r2SCAN meta-GGA run on cubic AuYCaGe (#216), silicon substituting for germanium (Si_{Ge}), substitution level 1/8 finished: lattice constant a = 7.180 Å, mean distance from the doped site to its 8 nearest neighbours = 3.099 Å, change in volume per atom = -0.154 %
r2SCAN meta-GGA run on cubic Al₁₆Rh₇Ti₆ (#225), manganese substituting for titanium (Mn_{Ti}), substitution level 1/6 finished: lattice constant a = 12.03 Å, mean distance from the doped site to its 16 nearest neighbours = 3.155 Å, change in volume per atom = -0.472 %
r2SCAN meta-GGA run on tetragonal AgPdSrSi₂ (#119) finished: lattice constant a = 4.375 Å, lattice constant c = 10.04 Å
r2SCAN meta-GGA run on cubic BiAu₄Ba (#216), strontium substituting for barium (Sr_{Ba}), dopant: Sr, 25% finished: lattice constant a = 8.184 Å, mean distance from the doped site to its 16 nearest neighbours = 3.376 Å, change in volume per atom = -1.108 %